Computed values

Calculations on C2H5 adsorbed on (0001)-oriented Ru precovered with ethylbenzene at 1.3 × 10¹⁴ molecules/cm² (1.59 nm² cell, PhEt: ethylbenzene) with r²SCAN+rVV10//rev-vdW-DF2 (remark: the same calculation in rev-vdW-DF2 missed its lab check on clean surfaces; the clean surface's cell may differ in width) yield a change in adsorbate binding energy from the clean surface (positive = weakened, negative = strengthened) of 0.22 eV. Calculations on Mo(N(CH3)2)4 on an Mo(321) slab with 5.4 Si per nm² preadsorbed (1.67 nm² cell) with RPBE//rev-vdW-DF2 (remark: the same calculation in rev-vdW-DF2 missed its lab check on clean surfaces; an adsorbed state may be short-lived; the clean surface was searched harder than the layer; it binds differently on the clean surface) yield a change in adsorbate binding energy from the clean surface (positive = weakened, negative = strengthened) of 1.23 eV.